Calculated properties

Task: estimate the r2SCAN result for a complex of a vacant silicon site and substitutional fluorine on the carbon site in 4H-SiC (lowest-energy configuration for each charge state) (remark: not checked against measurements).
Answer: P_min (q = -1, E_F at VBM), lowest principal value of the elastic dipole tensor P_ij (P > 0 for expansion) 3.8 eV, elastic dipole tensor, middle principal component, q = -1, E_F at VBM, positive if the defect expands the lattice 4.1 eV and highest elastic dipole principal value for the defect with charge -1, Fermi level at the top of the valence band (expansion positive) 10.4 eV